Computed values

According to HSE06 hybrid DFT, MnPt2Co3 (C2/m) (+1.5% uniaxial strain along [010]) (remark: doubtful: the cell isn't fully relaxed) has a magnetic moment of 1.86 μB/atom.
According to DFT-LDA, Rb2K2CdBi2 (R-3m) (remark: doubtful: the gap is so narrow that the bands may be inverted) has an electron effective mass of 0.15 m_e.
At the HSE06 hybrid DFT level, Co2Hf3Ge4 (C2/m) shows a formation energy of -0.45 eV/atom.
At the SevenNet-0 (machine-learned potential) level, Mn3Se4 (Fd-3m) (on the lattice of Ni3Se4) shows a bulk modulus of 73 GPa.
According to LAK, Ti3Co2Au3 (P-62m) (+3.38% shear strain between [11-20] and [0001]) has a density of states within about 0.2 eV of the Fermi level of 0.653 states/eV per atom.
According to PET-OMat-S (machine-learned potential), Ni4Zn5 (I4/mmm) has a bulk modulus of 131 GPa.
According to Hartree-Fock, lutetium orthoaluminate (LuAlO3) (R3m) (on the lattice of BiAlO3) has an onset of strong absorption (10 per μm) of 14.55 eV, a reflectance at 589 nm of 5.415 %, a refractive index at 589 nm of 1.607, an extinction coefficient at 589 nm of 0.000, a refractive index at 193 nm of 1.656 and an extinction coefficient at 193 nm of 0.000. Measurements on unstrained LuAlO3 (Pnma) find a refractive index of 1.94 (298 K, Ce-activated).
According to HSE06 hybrid DFT, Sb4Ta2O11 (P-1) has a calculated band gap of 3.77 eV.
At the r2SCAN meta-GGA level, B19 WIr (+1.2% uniaxial strain along [001]) (remark: doubtful) shows a mean Fermi velocity of 5.504 10⁵ m/s.
According to rVV10, C3H9In (P4_2/n) (at 1.5 GPa) (remark: without LO-TO splitting) has a highest zone-center phonon of 3104 cm-1.
According to GW (G0W0@r2SCAN), ZnAl2O4 spinel (Fd-3m) (+3% shear strain between [001] and [110]) has a calculated band gap of 6.75 eV.
According to PET-OMat-S (machine-learned potential), Ag7In2 (P-3m1) has a formation energy of -0.04 eV/atom.
At the PBEsol+U level, Sr3ZnO4 (Pm-3m) shows a longitudinal speed of sound in a polycrystal of 5.847 km/s, a transverse speed of sound in a polycrystal of 3.360 km/s and an elastic Debye temperature of 447.3 K.
At the EAM (force field) level, NiAg2Cu4 (R3m) (at 5 GPa) shows a volume of 13.1 Å³/atom.
According to DFT (PBEsol), RbZnInCl6 (P312) has a shear modulus (Hill average) of 7.94 GPa, a Young's modulus (Hill average) of 20.97 GPa, an elastic constant C11 of 40.77 GPa, an elastic constant C12 of 19.24 GPa and an elastic constant C13 of 13.02 GPa.
According to mTASK, ZnMn2SnO6 (R3) (spins ferromagnetic) has a magnetic moment of 0.80 μB/atom.